Calculated properties

crystal  theory  remark  log10(kf/s⁻¹) at 200 °C  log10(kf/s⁻¹) at 300 °C  log10(kf/s⁻¹) at 400 °C  log10 of the reverse reaction rate per site in s⁻¹ at unit coverages and 300 °C
surface step SiICH₃* → CH₃* + SiI* on molybdenum/silicon-terminated tetragonal MoSi₂(110)  harmonic transition-state theory on rev-vdW-DF2  this method missed its lab check on barriers  -4.9  -1.8  0.4  1.7
the reaction CH2C(CH2)NH* → CH2C(CH2)N* + H* on Al-terminated NiAl(100)  harmonic transition-state theory on rev-vdW-DF2  this method missed its lab check on barriers  1.8  3.8  5.2  -3.1